| Formula | Symmetry | Case | Theory | Remark | Work function φ [eV] |
|---|---|---|---|---|---|
| CaP3 | - | (110) thin film, approximately 11 Å thick | r²SCAN | - | 4.02 |
| Pt6Ga8Si | R-3 | (0001) surface, 10.5 Å film | r²SCAN | - | 4.23 |
| ScAgAs2 | - | (101) film, about 11 Å thick (on the ordered crystal's own axes), with Li for the outermost Ag | vdW-DF-C09 | - | 2.92 |
| NiF3 | - | (11-20) film, about 10 Å thick, with Br for the outermost F | GGA-PBEsol | - | 5.42 |
| Ba5Ag | P4/mmm | (110) surface, 8.8 Å film | GGA-PBEsol | - | 2.38 |
| LaOSn(100) | P4/nmm | film thickness 6.1 Å | LDA | - | 2.86 |
| Au2SnSrZn(100) | I-4m2 | film thickness 6.6 Å | LDA | - | 3.74 |
| Cu2GaZr(110) | Fm-3m | film thickness 8.7 Å | GGA-PBEsol | - | 4.52 |
| NiYb | - | (010) thin film, approximately 10 Å thick | HISS | - | 3.24 |
| Ir7Rh3(010) | C2/m | film thickness 5.7 Å | GGA-PBEsol | - | 5.34 |
| Al5AuLaPt(100) | Imm2 | film thickness 8.3 Å | TM | - | 4.20 |
| Ge2MgSrZn2 | - | (11-20) thin film, slab thickness of about 9 Å, indexed in the ordered cell, Zn atoms nearest the surface replaced with Ag | r²SCAN | - | 3.89 |
| NiRu4Si5(100) | C2/m | film thickness 11.7 Å | HISS | - | 5.03 |
| Au3Cu2In | Cmmm | (010) surface, 19.4 Å film | r²SCAN | - | 4.62 |
| AuIrSn4(101) | P4/mmm | film thickness 7.5 Å | HISS | doubtful | 4.43 |
| CuIrRu(101) | P4/nmm | film thickness 10.4 Å | GGA-PBEsol | - | 4.81 |
| AlBiSe | - | substitutional tellurium on the bismuth site (Te_Bi) in a sheet, 1 out of 12 | WC | - | 3.42 |
| VW2(001) | I4/mmm | film thickness 9.2 Å | r²SCAN | - | 4.27 |
| CoCuSn2 | P-6m2 | (11-20) surface, 4.0 Å film | GGA-PBEsol | - | 4.32 |
| Pt5W(010) | Cmmm | film thickness 17.6 Å | r²SCAN | - | 5.08 |
| TiRu5Si4 | P4/mmm | (110) surface, 8.3 Å film | r²SCAN | - | 4.80 |
| B11 TiAg | P4/nmm | (101) surface, 5.4 Å film | LDA | - | 3.91 |
| MoFe2Pt3 | P4/mmm | (101) surface, 10.5 Å film | GGA-PBEsol | - | 4.79 |
| HfZr2(10-11) | P6/mmm | film thickness 10.0 Å | r²SCAN | - | 3.87 |
| FeNi2(001) | Cmcm | film thickness 5.2 Å | r²SCAN | - | 4.74 |
| B3NbSc(001) | Cmcm | film thickness 7.8 Å | r2SCAN+D3(BJ) | - | 3.79 |
| CrN4Ti2Zr(11-20) | R3m | film thickness 6.1 Å | HSE | doubtful: this k-mesh is coarse for a metal | 3.12 |
| CuInRhZr(110) | F-43m | film thickness 9.1 Å | HSE | - | 3.96 |
| CSi7(100) | C2/m | film thickness 3.7 Å | r²SCAN | - | 4.81 |
| ordered Hf0.5Ti0.5Ni(100) | P2_1/m | film thickness 14.2 Å | GGA-PBEsol | - | 3.97 |
| WRh2Cu | I4/mmm | (100) surface, 5.8 Å film | HSE | - | 4.81 |
| AuCaInMg(010) | Cmc2_1 | film thickness 10.4 Å | GGA-PBEsol | - | 2.89 |